With revTPSS, we obtain for GaSc3N4 [Imm2] a formation enthalpy of -1.40 eV per atom.